Compound	Space group	Case	Functional	Remark	A_iso(¹⁷⁷Hf) [MHz]	Dipolar ¹⁷⁷Hf hyperfine coupling constant T (A∥ = a_iso + 2T) [MHz]
hafnia (HfO2)	Pca21, orthorhombic	nearest-neighbor Y_Hf–F_O pair, charge +1, spin 1/2, on the O site with 3 Hf at a mean 2.10 Å, about C1 symmetry, nucleus: Hf with 7 O at 2.04 to 2.22 Å, 2.17 Å from the atom with the most spin	r²SCAN on HSE06 geometries	the electron may be partly the host's own; the isotropic part lacks core polarization	-18.9	0.59